Calculated properties

formula; case; functional; remark; quadrupole coupling C_Q of ¹⁷O [MHz]
low-density a-InGaZnO4 model with ρ = 4.75 g·cm⁻³; O atom (bonded to 1 Ga and 2 Zn at 1.83 to 2.02 Å), defect-free, melt-quenched sample 6; LAK on r²SCAN geometries; "such values missed their lab check; a learned potential made the glass"; 4.39